Simulation summary

Task: estimate the PBEsol result for CdPb3Te4 (C2/m) (remark: without LO-TO splitting).
Answer: highest phonon wavenumber at q = 0 (without LO–TO splitting) 111 cm^-1